[r2SCAN+rVV10] O-covered Ru(0001) (4.0 O atoms per nm² on the terrace), etch step *RuO + *O → RuO2(g) (the Ru is an adatom, and takes O from the terrace), 1.01 nm² slab cell (remark: not checked against measurements; a structure isn't fully relaxed): reaction energy to the adsorbed product in its most stable configuration found = -0.60 eV
[r2SCAN+rVV10//rev-vdW-DF2] CH3N(CH)CH2* dissociation into CH3NCH* and CH2* on the Al/Ir-terminated IrAl(110) surface (remark: not checked against measurements): reaction energy with each species adsorbed separately = 0.29 eV
[rev-vdW-DF2//r2SCAN+rVV10] bare (110) face of molybdenum, reaction Mo(CO)6 → Mo(CO)6* (between the inhibitors) at a full inhibitor layer of pyridine (bound by pyridine → C5H4N* + ½ H2; 4.6 per nm²), less one molecule per cell,, in-plane cell area 1.54 nm² (remark: not checked against measurements; other bonds change too): reaction energy with the products still adsorbed, referenced to the separated reactants = -1.59 eV
[rev-vdW-DF2] surface step TaI5* + SiI3* → TaI4* + SiI4* on the silicon-terminated (10-12) face of TaSi2 (remark: this method puts whole depositions too far uphill): reaction energy with each species adsorbed separately = 0.41 eV
[rev-vdW-DF2//r2SCAN+rVV10] a-SiO2 with an OH site density of 4.1 sites/nm², reaction [C4H12NSi]* + Ru(PhEt)(Et-chd) → [C4H12NSi]Ru(PhEt)* + Et-chd (Ru(PhEt)(Et-chd) = (1-ethyl-1,4-cyclohexadiene)(ethylbenzene)ruthenium) at a full inhibitor layer of bis(dimethylamino)dimethylsilane (bound by SiMe2(NMe2)2 + H* → SiC4H12N* + C2H7N; 2.1 per nm²), less one molecule per cell,, in-plane cell area 1.45 nm² (remark: not checked against measurements; one patch of a glass that a learned potential made; the reference layer relaxed to a lower form; the slab has a lower form): reaction energy including product desorption, relative to the separated reactants = 1.51 eV
[HSE06-D3(BJ)//r2SCAN+rVV10] otherwise H-covered Si(001)-2×1 with rebonded SB steps, reaction SbCl3(g) → SbCl2* + Cl* (dissociative adsorption) at two neighbouring rebonded atoms at a step's foot (bare Si and bare Si), 4.73 nm² cell (remark: not checked against measurements): reaction energy with the separated reactants as the zero of energy, to the product = -3.39 eV
[HSE06-D3(BJ)//r2SCAN+rVV10] amorphous Al2O3 with 7.2 OH per nm², reaction Mo(CO)6 → Mo(CO)5* + CO at a full inhibitor layer of aniline (bound by aniline + OH* → C6H6N* + H2O; 4.5 per nm²), less one molecule per cell,, 1.11 nm² cell (remark: not checked against measurements; one patch of a glass that a learned potential made; the slab has a lower form): reaction energy with the products still adsorbed, referenced to the separated reactants = 1.94 eV, reaction energy including product desorption, relative to the separated reactants = 2.10 eV
[RPBE//rev-vdW-DF2] cleavage of hydrogen from surface-bound CH3OH, with CH2OH and H both staying adsorbed, on tetragonal MoSi2(112) terminated by silicon (remark: not checked against measurements): reaction energy with each species adsorbed separately = -0.42 eV
[RPBE//r2SCAN+rVV10] Ir(111) surface, no adsorbates or surface termination groups, reaction TiCl3* → TiCl2* + Cl* (further dissociation; following TiCl4 → TiCl3* + Cl*; the grafted Ti is bonded to three Ir of the surface), in-plane supercell area 1.02 nm² (remark: not checked against measurements): reaction energy (ΔE_rxn) = 0.37 eV, reaction energy for forming the product at the most favorable site found = 0.34 eV
[RPBE//rev-vdW-DF2] reaction Al(dmap)(CH3)* → Al(CH3)* + dmap* on Cu(111), dmap: 1-dimethylamino-2-propoxide (remark: this method puts whole depositions too far uphill): reaction energy with each species adsorbed separately = 1.33 eV